First-principles data

Na2HfS3 in Cmcm by HSE06 (remark: the crystal is unstable) → width of the voltage window against Na 1.15 V
Na2BeS2 in Ibam by HSE06 → width of the voltage window against Na 1.30 V
Na2ZrS3 in C2/m by HSE06 → width of the voltage window against Na 1.62 V